Computed values

| Compound | Symmetry | Theory | Remark | ΔEf [eV per atom] | expt. |
|---|---|---|---|---|---|
| ReMo2NbS8 | P-6m2, No. 187 | DFT (PBEsol) | doubtful: it includes the strain energy of another functional's geometry | -0.87 | - |
| Ga2NSb | P3m1, No. 156 | DFT-LDA | - | -0.18 | - |
| ZrHfPb2O6 | I4/m, No. 87 | MACE-MPA-0 (machine-learned potential) | - | -2.65 | - |
| Al4BaSi3 | P4/mmm, No. 123 | DFT (PBEsol) | doubtful: it includes the strain energy of another functional's geometry | -0.12 | - |
| cubic Laves phase Co2Ta | - | DFT (PBE) | - | -0.20 | - |
| Mn2Na6O5 | P42/mnm, No. 136 | PBE+U | - | -1.52 | - |
| Cu4CdZnSn2S8 | P-42m | PET-OMat-S (machine-learned potential) | - | -0.44 | - |
| Zr2N2O | Pnma, No. 62 | DFT (PBE) | doubtful: it includes the strain energy of another functional's geometry | -2.05 | - |
| Mo2VLu | P2/m, No. 10 | DFT (PBEsol) | - | 0.28 | - |
| InCaLiF6 | P-31c, No. 163 | r2SCAN meta-GGA | doubtful: it includes the strain energy of another functional's geometry | -3.34 | - |
| Sn8CoRu | I-4c2, No. 120 | rev-vdW-DF2 | - | -0.10 | - |
| Al6La | Pm-3m, No. 221 | MACE-MPA-0 (machine-learned potential) | - | 0.60 | - |
| Hf3Ru3As2P | P-6 | DFT (PBEsol) | - | -0.93 | - |
| InAlPAs | Pmm2 | DFT (PBE) | - | -0.38 | - |
| PtTaTe4 | P2/m, No. 10 | rVV10 | - | -0.18 | - |
| tin monoxide (SnO) | Cmce, No. 64 | rev-vdW-DF2 | - | -1.33 | SnO (romarchite, P4/nmm): formation enthalpy -285.8 kJ/mol |
| ScAl3O6 | R3 | DFT-LDA | doubtful: it includes the strain energy of another functional's geometry | -3.49 | - |
| Hf3CN2 | P21/m, No. 11 | SCAN | doubtful: it includes the strain energy of another functional's geometry | -1.74 | - |
| InAl3N4 | Pm-3m, No. 221 | PBE+rVV10L | - | -0.68 | - |
| Ga3In2AsN6 | P3m1, No. 156 | PET-OMAD-S (machine-learned potential) | - | -0.07 | - |
| HfGeSn2O8 | Pmm2, No. 25 | rVV10 | - | -2.05 | - |
| Ti4Pt3NiGe4 | R3m | DFT-LDA | doubtful: it includes the strain energy of another functional's geometry | -0.85 | - |
| Sn3Si | P-4m2 | MS2 | - | 0.14 | - |
| Nb2TiNaO6 | P4/mmm, No. 123 | DFT (PBE) | - | -2.24 | - |
| Al2YN3 | Immm, No. 71 | DFT (PBEsol) | doubtful: it includes the strain energy of another functional's geometry | -1.31 | - |
| V3NbC4 | P4/mmm | DFT (PBE) | - | -0.46 | - |
| Bi2S2Te | I41md, No. 109 | DFT (PBE) | - | -0.10 | - |
| Zn2Ti3TaSi2 | Cmcm, No. 63 | DFT (PBEsol) | - | -0.41 | - |
| iron diantimonide (FeSb2) | Fmmm, No. 69 | DFT (PBE) | not the ground state | 0.18 | FeSb2 (Pnnm): formation enthalpy -15.1 kJ/mol (298 K) |
| HfHgGa | P-6m2 | AM05 | doubtful: it includes the strain energy of another functional's geometry | -0.20 | - |
| NbTaLiRbO6 | R3m, No. 160 | DFT (PBEsol) | - | -2.63 | - |
| Hf2SnBa3O9 | P4/mmm, No. 123 | MACE-MPA-0 (machine-learned potential) | - | -3.13 | - |